At the OFR2 level, silver on the gold site in monoclinic Zr2AuAl2 (space group C2/m) (1 of 6 replaced) shows a DOS within ~0.4 eV of EF of 0.621 states/eV per atom.
According to DFT (PBEsol), the (010) surface of Sc2Pt4AlGe (space group Amm2) (3.5 Å film) has a surface formation energy of 1.6 J/m².
According to DFT-LDA, germanium on the aluminum site in rhombohedral Zr2VAl3 (space group R-3m) (1 of 12 replaced) (remark: doubtful: it includes the strain energy of another functional's geometry) has an energy of substitution of -0.4 eV.
At the r2SCAN meta-GGA level, phosphorus on the carbon site (6-fold site) in orthorhombic CsC (space group Pnma) (1 of 16 replaced) shows a net spin magnetic moment per cell of 1 μB and a largest atomic spin magnetic moment of 0.255 μB.
According to HSE06 hybrid DFT, Cs4SSe (space group R-3m) has a calculated largest energy gap near the Fermi level of 2.739 eV and a calculated highest occupied to lowest unoccupied eigenvalue gap of 2.739 eV.
At the AM05 level, the monoclinic KAuS3 (001) surface (space group C2/c) (thickness t = 6.9 Å) shows an IP of 4.7 eV.
According to rVV10, BiInTeS2 (space group Pm) has a hole effective mass mh* harmonically averaged over directions of 0.450 mₑ, a Hill shear modulus of 13.74 GPa, an isotropic Young's modulus in the Voigt–Reuss–Hill (VRH) scheme of 36.26 GPa, a largest normal-mode wavenumber at the simulation cell's Brillouin-zone center of 247.4 cm^-1, a mixing energy relative to BiInS3 and BiInTe3 in the R3m structure of 46.82 meV per atom and a Poisson's ratio (Voigt–Reuss–Hill average) of 0.320.
According to r2SCAN+rVV10, the tetragonal Li2Cu2TiS4 (001) surface (space group I-42m) (thickness t = 11.2 Å) has an electron affinity (EA) of 1.9 eV.
At the SevenNet-0 (machine-learned potential) level, orthorhombic Ti6WAl5 (space group Cmmm) shows a mean atomic volume of 16 Å^3/atom.
According to N12, a neutral Mo-on-Cu antisite in Mo5CuAl2 (space group P-4m2) (32-atom cell, from the pure elements) (remark: doubtful: it includes the strain energy of another functional's geometry) has a formation enthalpy of -1.9 eV.
According to PET-OMat-S (machine-learned potential), the hexagonal Pd6Ge2As (10-10) surface (space group P-62m) (thickness t = 11.9 Å) has a surface formation energy of 1.2 J/m².
At the HISS+SOC level, the orthorhombic PbTe2 (001) surface (space group Pnnm) (thickness t = 4.7 Å) shows an electron affinity (EA) of 4.0 eV.